1. hexagonal P1 Pd1 Sr1(112̄0) surface in P6̄m2, no. 187, 8.2 Å film: MS-PBEl work function 3.21 eV
2. AgCu5Zn4 in P4/mmm, (110) surface, 6.2 Å film: GGA-PBEsol (remark: doubtful: the cells may differ in a second way, such as a distortion that only some of them made, so their differences needn't come from the stated change) work function 4.73 eV
3. bct Sn(001) surface in I4/mmm, no. 139, 16.9 Å film: MGGAC work function 4.39 eV; vs experiment: Sn (β, tetragonal, I41/amd): work function 4.38 eV (photoelectric)
4. rhombohedral Mn7 Nb6(101̄1) surface in R3̄m, no. 166, 12.4 Å film: GGA-PBEsol work function 4.12 eV